Formula, System, Functional, Remark, Distance from In to its nearest atom [Å]
an extra In atom in amorphous Ga2O3, "charge +1, mean over cells' lowest sites", DFT-r2SCAN, this method missed its lab check; a learned potential made the glass; charge or spin leaves the guest in some cells, 2.14